Hg3SeTe2 in Cm, Cm order by Stillinger-Weber (force field) => total-energy difference E − E(ordered Cc) 3.316 meV per atom
Pt2Ag in I4/mmm by rMS-RPBEl => formation energy 0.04 eV per atom
NiSe2 in C2/m, +3.6% biaxial strain in the (001) plane, other dimensions held by HSE12 => N(E) within ~0.2 eV of E_F 0.380 states/eV per atom
VCuAl in P4/nmm, -0.5% biaxial strain in the (100) plane by r2SCAN meta-GGA => N(E) within ~0.2 eV of E_F 0.500 states/eV per atom, E(ε) − E(0) 0.527 meV per atom, average of the two in-plane principal stresses (tension taken as positive) -1.101 GPa